First-principles data

r2SCAN with HSE06 band edges gives a Mg antisite on the K site in parascandolaite (potassium trifluoromagnesate) an emission FWHM at 300 K for hole capture in charge state 0 of 0.80 eV.
r2SCAN+rVV10 predicts that the (100) surface of LaCrSb3 in Pbcm (ending in 1.5 Sb (out of 2 Sb) over La and, on the other side, ending in 0.5 Sb (out of 2 Sb) over La) has a γ_avg of 1.03 J m⁻² and a mean tensile surface stress τ (in-plane average) of 0.3 N/m.